Calculated properties

## BeAl2O4(101) grown on Si(100)
r2SCAN+rVV10 with HSE06 band edges results
valence band discontinuity ΔEv (positive if higher in BeAl2O4): -4.23 eV
conduction band discontinuity ΔEc (positive if higher in BeAl2O4): 3.06 eV

## Mg/Ge(110) Schottky contact
r²SCAN results
interface energy E_int: 0.20 J/m^2

## 1L-MoTe2 covered by a-AlGaO3
r2SCAN with hybrid band edges results
remark: a learned potential made the glass; this method failed its lab check
conduction band offset (AlGaO3 minus MoTe2): 0.50 eV
valence band offset (barrier for holes from MoTe2 into AlGaO3): 3.954 eV

## Zr2N2S(0001) grown on Ge(111)
r2SCAN+rVV10 with HSE06 band edges results
valence band discontinuity ΔEv (positive if higher in Zr2N2S): -1.09 eV
conduction band discontinuity ΔEc (positive if higher in Zr2N2S): -0.33 eV

## Au(001) on Nb2O5(111) (B-type pentoxide structure)
r2SCAN+rVV10 results
remark: this method failed a lab check: a work of adhesion's change between two substrates
reversible work per unit area to separate the interface into two free surfaces: 0.59 J/m^2
adhesion energy Wad (capped at twice the metal's surface energy): 0.59 J/m^2
contact angle (CA): 125 °

## junction between La0.5Bi0.5GaO3 and La0.5Y0.5ScO3, (001) orientation, at the in-plane lattice constant of SrTiO3
a dielectric-dependent hybrid with spin–orbit coupling results
remark: this method failed a lab check: barrier for electrons
conduction band discontinuity ΔEc (positive if higher in La0.5Y0.5ScO3): 1.608 eV

## film of RhTc on a-HfO2
r²SCAN results
remark: a learned potential made the glass; this method failed a lab check: effective work function on HfO₂
WF_eff: 4.335 eV

## Ag(001) on BN(110) (zinc blende structure)
r2SCAN+rVV10 results
interfacial distance: 2.48 angstrom